Task: estimate the DD-PBE0 on HSE06 geometries result for the N_O–Al_Hf center in monoclinic HfO₂ [P2₁/c, #14] (charge -1, spin 1/2, on the O site with 3 Hf at a mean 2.08 Å, about C1 symmetry, nucleus: O with 3 Hf at 2.04 to 2.14 Å, 2.81 Å from the atom with the most spin) (remark: this charge is never the stable one).
Answer: ¹⁷O A_iso -11.1 MHz, oxygen-17 anisotropic hyperfine constant b, defined by A∥ = a + 2b -5.04 MHz, C_Q(¹⁷O) 0.88 MHz and N↑ − N↓ in the atom's Voronoi cell 0.030 electrons

Task: estimate the r²SCAN on HSE06 geometries result for the V_Si–V_O center in quartz (SiO₂) [P3₂21, #154] (charge -1, spin 1/2, about C1 symmetry, nucleus: O with 1 Si at 1.60 Å, 2.43 Å from the atom with the most spin) (remark: in a test radical the isotropic part was over 25% off the all-electron value).
Answer: ¹⁷O A_iso -98.4 MHz and oxygen-17 anisotropic hyperfine constant b, defined by A∥ = a + 2b -71.4 MHz